Calculated properties

We ran transition-state theory on rev-vdW-DF2//r²SCAN+rVV10 on the reaction SbH3(g) → SbH2* + H* (dissociative adsorption) at the two atoms of one dimer (bare Si and bare Si) on otherwise H-covered Si(001) with a (2×1) reconstruction (2.36 nm² surface cell) (remark: r2SCAN+rVV10 missed its lab check on barriers) and found that its decadic logarithm of the rate per available site in 1/s, from the gas phase over the barrier, at 1 Torr and 600 °C is 4.3, its decadic logarithm of the rate per available site in 1/s, from the gas phase over the barrier, at 1 Torr and 800 °C is 4.1, its decadic logarithm of the rate per available site in 1/s, from the gas phase over the barrier, at 1 Torr and 1000 °C is 4.0, its log10 of the rate constant in s⁻¹ from the adsorbed state at 400 °C is 10.8, its log10 of the rate constant in s⁻¹ from the adsorbed state at 600 °C is 11.3 and its log10 of the rate constant in s⁻¹ from the adsorbed state at 800 °C is 11.6. When the etch step (*O)SiF3 + CF2(g) → SiF3-CF2-*O (CF2 inserting into the Si-O back bond; once the site has reacted with 1 HF) on a-SiO₂ with F at an areal density of 4.1 × 10¹⁴ cm⁻² (at a site with one Si that starts bonded to F at 1.56, F at 1.57, F at 1.57 and O at 1.61 Å, whose 1.61 Å bond breaks, 1.45 nm² cell) is calculated with transition-state theory on HSE06-D3(BJ)//r²SCAN+rVV10 with a CCSD(T) cluster correction (remark: r2SCAN+rVV10 missed its lab check on barriers; one patch of a glass that a learned potential made; one site of one small amorphous model; the surface is metastable, as it has a lower form), the log base 10 of the number of barrier crossings per second per open site from the gas at 25 °C and 1 Torr is -14.1, the log base 10 of the number of barrier crossings per second per open site from the gas at 250 °C and 1 Torr is -8.0, the log base 10 of the number of barrier crossings per second per open site from the gas at 600 °C and 1 Torr is -4.6, the log10 of the rate constant in s⁻¹ for reaction from the adsorbed state at 25 °C is -6.1 and the log10 of the rate constant in s⁻¹ for reaction from the adsorbed state at 250 °C is 0.6. When the etch step (*GeF)(*Si)2SiF + HF(g) → (*Si)2SiF2 + *GeHF (HF breaking the Si-Ge dimer bond) on Si0.5Ge0.5(100)-(2×1), with one F on each dimer atom (at the Si that starts bonded to F at 1.60, Si at 2.35, Si at 2.36 and Ge at 2.47 Å, whose 2.47 Å bond breaks, 1.22 nm² cell) is calculated with transition-state theory on HSE06-D3(BJ)//r²SCAN+rVV10 with a ωB97M-V cluster correction (remark: r2SCAN+rVV10 missed its lab check on barriers; one random arrangement of the alloy), the log base 10 of the number of barrier crossings per second per open site from the gas at 25 °C and 1 Torr is -12.9, the log base 10 of the number of barrier crossings per second per open site from the gas at 250 °C and 1 Torr is -6.1, the log base 10 of the number of barrier crossings per second per open site from the gas at 600 °C and 1 Torr is -2.4, the log10 of the rate constant in s⁻¹ for reaction from the adsorbed state at 25 °C is -9.1, the log10 of the rate constant in s⁻¹ for reaction from the adsorbed state at 250 °C is 0.4 and the log10 of the rate constant in s⁻¹ for reaction from the adsorbed state at 600 °C is 5.4. When the etch step (*N)SiF3 + H2O(g) → *NH + SiF3(OH)(g) (H2O breaking the last Si-N back bond; once the site has reacted with 2 HF) on amorphous Si₃N₄ surface bearing 4.3 fluorine atoms and 4.3 NH groups per square nanometer (initial d(Si-F) = 1.57, 1.57, 1.58 Å and d(Si-N) = 1.68 Å at the reacting Si, 1.68 Å bond broken, cell area 1.16 nm²) is calculated with transition-state theory on r²SCAN+rVV10 (remark: this method missed its lab check on barriers; a higher saddle may lie on the way; its edge-sharing tetrahedra may be unusually reactive; one patch of a glass that a learned potential made; one site of one small amorphous model; the reference surface relaxed to a lower form; the surface is metastable, as it has a lower form), the log base 10 of the number of barrier crossings per second per open site from the gas at 250 °C and 1 Torr is -4.1, the log base 10 of the number of barrier crossings per second per open site from the gas at 600 °C and 1 Torr is -1.7, the log10 of the rate constant in s⁻¹ for reaction from the adsorbed state at 25 °C is -8.7, the log10 of the rate constant in s⁻¹ for reaction from the adsorbed state at 250 °C is 0.2 and the log10 of the rate constant in s⁻¹ for reaction from the adsorbed state at 600 °C is 4.9.